Simulation summary

According to r2SCAN+rVV10, In on the Ti site in L12 TiPt3 (Pm-3m) (1 in 8) has a density of states within about 0.4 eV of the Fermi level of 0.457 states/eV per atom.

According to SOGGA, the (110) surface of monoclinic Pd5Ge (C2/m) (4.4 Å film) has a density of states within about 0.2 eV of the Fermi level of 0.932 states/eV per atom.

At the r2SCAN+D3(BJ) level, a free-standing 2D crystal of monoclinic ordered HfSe0.5Te1.5 (Pm) (2 layers) shows a cleavage energy of 0.35 J/m2.

According to PET-OMat-S (machine-learned potential), Mo on the Ga site in tetragonal Ga2Te5 (I4/m) (1 in 8) has a substitution energy of 2.46 eV.

At the DFT (r2SCAN) level, the (110) surface of orthorhombic SrScCuTe3 (Cmcm) (12.1 Å film) shows an ionization energy of 4.60 eV.

According to DFT-PBEsol, a (100) thin film of ordered W0.5Mo0.5 (about 8 Å thick) has a work function of 4.14 eV.

According to DFT (r2SCAN), tetragonal Mg2WPd9 (P4/mmm) has a lattice constant a of 3.905 Å, a lattice constant c of 11.88 Å, a density of 10.91 g/cm³, a mean distance to the nearest neighbour of 2.730 Å and a mean distance from Mg to its 12 nearest neighbours of 2.800 Å.

According to DFT-PBEsol, the (100) surface of Ca2PF (Pmmn) (9.6 Å film) has a surface energy of 1.24 J/m2.